DFT results

optB88-vdW//rev-vdW-DF2 run on the reaction SiF* + H* → HF* + Si* on Ru(0001) (remark: not checked against measurements) finished: reaction energy (each species adsorbed separately) = 2.02 eV
r2SCAN run on low-density amorphous InGaZnO4 (5.24 g/cm³), Zn atom (bonded to 4 O; 3.59 Å from the defect) at an O vacancy holding one H (charge +1; as H on metal; the missing O was bonded to 1 In, 1 Ga and 1 Zn; nearest metals In at 2.1 Å, Zn at 2.4 Å, Ga at 3.3 Å, In at 3.5 Å and Zn at 3.7 Å) (remark: not checked against measurements; a learned potential made the glass; includes a lasting rearrangement of the glass; without the cell's charged background, about 0.2 eV higher per unit of positive charge; with the core hole its sign may differ) finished: initial-state Zn 1s binding-energy shift (relative to its element's mean in the defect-free film) = 0.01 eV, initial-state Zn 1s binding-energy shift (relative to the same atom without the defect) = -0.04 eV
HSE06 run on alpha-Al2O3 (R-3c), vacancy of O next to interstitial H, charge 0, spin 1/2, about C1 symmetry, nucleus: Al with 1 H at 1.81 Å and 5 O at 1.85 to 2.04 Å, 3.6 Å from the atom with the most spin (remark: this charge is never the stable one) finished: quadrupole coupling eQVzz/h of ²⁷Al = 4.23 MHz, field-gradient asymmetry η = 0.27, net spin on the atom (in its Voronoi cell) = 0.013 electrons, net s spin on the atom (in its PAW sphere) = 0.005 electrons, net p spin on the atom (in its PAW sphere) = 0.005 electrons, net d spin on the atom (in its PAW sphere) = 0.003 electrons
r2SCAN+rVV10 run on R-type MoSe2/WSe2 heterobilayer (MoSe2 on top) with AbA BcB stacking, sites lettered from the bottom, anions in capitals, strained to a common lattice, doped by two symmetric gates, carriers at 300 K, atoms held fixed, steps are vacuum above minus below, each extrapolated to the plane midway between the outermost atoms (remark: this method missed its lab check) finished: electrostatic potential step with 3×10¹³ electrons per cm² = -237.2 mV
transition-state theory on optB88-vdW//r2SCAN+rVV10 run on amorphous HfO2 with 6.7×10¹⁴ OH/cm², diethyl sulfide adsorbed, 1.19 nm² supercell (remark: not checked against measurements; one patch of a glass that a learned potential made) finished: Arrhenius activation energy of molecular desorption (250 °C) = 1.16 eV, log10 of the rate constant of molecular desorption in s⁻¹ (150 °C) = 3.1, log10 of the rate constant of molecular desorption in s⁻¹ (250 °C) = 5.7, log10 of the rate constant of molecular desorption in s⁻¹ (350 °C) = 7.5, log10 of the rate constant of molecular desorption in s⁻¹ (450 °C) = 8.8
r2SCAN+rVV10//rev-vdW-DF2 run on CF3CHO adsorbed on the Ir (111) facet (remark: the same calculation in rev-vdW-DF2 missed its lab check on binding energies) finished: harmonic free energy of adsorption at 10 Pa (200 °C) = -0.07 eV, harmonic free energy of adsorption at 10 Pa (300 °C) = 0.22 eV, harmonic free energy of adsorption at 10 Pa (400 °C) = 0.50 eV
r2SCAN-D4//ωB97X-D3(BJ) run on gas-phase dissociative electron attachment e⁻ + La(OMe)2 → La(OMe)⁻ + OCH3 (remark: not checked against measurements) finished: thermochemical threshold energy at 0 K = 4.00 eV
rev-vdW-DF2 run on vacancy of Se in unsupported monolayer SnSe in the puckered phase (remark: its spin or shape changed in this method; such values missed their lab check) finished: transition level above valence band (+1/0) = 0.21 eV, transition level below conduction band (+1/0) = 0.80 eV, transition level relative to the vacuum level (+1/0) = -4.32 eV
PBEsol run on O_i at the tetragonal MoSi2(110)/N-terminated WC-type TaN(0001) coincidence-lattice interface, area per solute 0.71 nm², supercell with 4:9 surface cells, rotation angle 0.1°, in-plane strains in TaN of 2.8% and 2.5% (remark: not checked against measurements; an idealized interface, with no sites tried inside the TaN) finished: segregation energy from an interstitial site in bulk MoSi2 (negative if bound) (most stable site) = -4.05 eV
r2SCAN+rVV10//rev-vdW-DF2 run on reaction between surface-bound CoCl2 and Al that leaves AlCl and CoCl adsorbed on a CoAl(110) surface terminated by both aluminum and cobalt (remark: this method puts whole depositions too far uphill; the energy of spin polarization is rev-vdW-DF2's; the program warned about an electronic state; the slab's lower magnetic state isn't used) finished: reaction energy (each species adsorbed separately) = -0.93 eV
r2SCAN+rVV10//rev-vdW-DF2 run on HMe-amd adsorbed on Al/Ni-terminated NiAl(110), HMe-amd: N,N'-dimethylacetamidine (remark: the same calculation in rev-vdW-DF2 missed its lab check) finished: adsorption energy (negative if bound) = -1.57 eV, formation energy (against CH4(g), NH3(g) and H2(g)) = 3.57 eV
B3LYP-D4/C-PCM run on first transition state in the aqueous cleavage of the Si-Si bond of Si(SiH3)(OH)F-SiH3 (a cluster model of silicon) by HF2⁻, 3 further explicit waters, etchant at 1 mol/L, associative path; at this point: Si-F forms and H transfer finished: Si-Si distance (bond to the leaving group) = 2.345 Å, magnitude of the imaginary frequency = 66 cm-1, Si-F distance (forming bond) = 2.277 Å, angle between the forming bond and the bond to the leaving group = 78 degrees
ωB97M-V//ωB97X-D3(BJ) run on gaseous WH4, name: tungsten tetrahydride finished: W 5d share of the orbital emptied by vertical ionization = 99 %, root-mean-square radius of the orbital emptied by vertical ionization = 1.2 Å
rev-vdW-DF2 run on stack of α-In2Se3 (fourfold side down), α-In2Se3 (fourfold side down) and α-In2Se3 (fourfold side up) (bottom to top) in AbBcA CaAbC BaCcB stacking, stacking listed bottom to top, anions in uppercase (remark: not checked against measurements; rough, as the gap is nearly or fully closed) finished: mean electrostatic potential at layer 2's atoms minus layer 1's (from the bottom) = -770.0 mV, mean electrostatic potential at layer 3's atoms minus layer 2's (from the bottom) = 59.4 mV
PBEsol run on wurtzite GaN with Lu on 16.7% of the cation sites, (0001) film at -1% biaxial strain, one quasi-random Ga40Lu8N48 cell, uniform polarization reversal through the layered hexagonal structure (remark: the same calculation in r2SCAN+rVV10 missed its lab check; real films switch at far lower fields) finished: intrinsic coercive field from the path's steepest slope (forward) = 37.8 MV/cm, intrinsic coercive field from the path's steepest slope (backward) = 38.1 MV/cm
RPBE on r2SCAN geometries run on initially clean Cu(111) surface with F at a coverage of 1.5 × 10¹⁴ cm⁻², recoil ejection of F from the surface, outermost F atom with 3 F-Cu bonds to the surface, recoil along the outward surface normal, 0.66 nm² cell, 0 K (remark: the same calculation in r2SCAN missed its lab check on differences between elements' cohesive energies) finished: frozen-atom removal energy (to take neutral F far away with every atom frozen) = 3.68 eV
scalar-relativistic ωB97M-V run on single gas-phase pair of neutral Sr and Ir atoms, lowest state found, classical two-body scattering using the repulsive portion of V(R), COM collision energy (remark: not checked against measurements) finished: momentum-transfer cross section (at 100 eV) = 4.90 Å², momentum-transfer cross section (at 300 eV) = 3.27 Å², momentum-transfer cross section (at 1000 eV) = 1.91 Å², momentum-transfer cross section (at 3000 eV) = 1.05 Å²
LDA + Landauer transport run on C54 TiSi2(001) / 4 atomic planes of hcp Ti(0001) / C54 TiSi2(001) junction, stack read upward, surface cells matched 7:19:7, imposed strain up to 1.2%, close-packed-row misorientation 11° at the first interface and 11° at the second, lattice constants increasing from a to c (remark: the same calculation in r2SCAN missed its lab check on sharp joins of pure metals; an idealized interface; its magnetic state is unsure; a lower structure may exist) finished: specific resistance = 3.63 fΩ m², mean electron reflection probability = 65.8 %, Landauer conductance per area = 0.1815 ×10¹⁵ S/m²
r2SCAN run on amorphous Ga-Zn-O with Ga:Zn = 1:1, O atom (bonded to 3 Ga and 1 Zn; to 2 Ga and 1 Zn without the defect; 3.50 Å from the defect) at an O vacancy holding two H (charge 0; as two H on metals; the missing O was bonded to 2 Ga and 2 Zn; nearest metals Ga at 1.9 Å, Zn at 2.3 Å, Zn at 2.7 Å, Zn at 3.0 Å and Ga at 3.0 Å) (remark: such values missed their lab check; a learned potential made the glass) finished: quadrupole coupling C_Q of ¹⁷O = -4.17 MHz, field-gradient asymmetry η = 0.24
PBEsol on r2SCAN geometries run on TiN(001)–amorphous ZrO2–TiN(001) junction, model's only Zr atom bonded to seven O and one N in the amorphous ZrO2 in a stack (remark: atoms' shifts narrowly missed their lab check; one small model of the interface; the stack has a lower, rebuilt form; the shift's zero is unsure by a few tenths of an eV) finished: initial-state Zr 3d binding-energy shift (relative to the mean line 3 to 5.5 Å from the metal in the amorphous ZrO2) = 0.49 eV
r2SCAN run on alpha-quartz O2Si (P3_221), niobium substituting for silicon finished: Bader charge of the Nb atom (defect charge +1) = 2.86 e, Bader charge of the Nb atom (defect charge 0) = 2.45 e, Bader charge of the Nb atom (defect charge -1) = 2.56 e, Bader charge of the Nb atom (defect charge -2) = 2.30 e
ωB97M-V//ωB97X-D3(BJ) run on gaseous WO(NMe2), name: (dimethylamido)oxotungsten (remark: the doublet is spin-contaminated, so the true gap may differ much) finished: electronic energy of the doublet relative to the quartet = 0.19 eV
HSE06-D3//r2SCAN+rVV10 run on SiH4/AlN(0001) with NH2 and NH3 on the top-layer Al atoms in a 3:1 ratio, 1.00 intact molecules per nm² (remark: not checked against measurements; the slab has an unscreened polarization field) finished: adsorption energy (negative if bound) = -0.27 eV
HSE06 run on wurtzite AlN alloyed with Zn and W at 25% and 8.33% of the cation sites, respectively, single-domain, fully relaxed Al32Zn12W4N48 supercell, one special quasi-random structure (remark: the same calculation in r2SCAN+rVV10 missed its lab check) finished: piezoelectric constant d33 = 5.7 pm/V, piezoelectric constant d31 = -2.2 pm/V, piezoelectric constant d15 = -2.6 pm/V, piezoelectric constant d33,f of a clamped film (along c) = 4.22 pm/V